First-principles data

| Crystal | System | Theory | Remark | ε(+1/0) − E_VBM, Si [eV] | ε(0/-1) − E_VBM, Si [eV] |
|---|---|---|---|---|---|
| SiO2 layer on Si(111) (model no. 2) | Si dangling bond (backed by three Si, a centre of the Pb family) near the interface, 1.6 angstroms inside the silicon from interface 1 | HISS | one site in one model; the same calculation in HSE06 failed its lab check | 0.16 | 1.28 |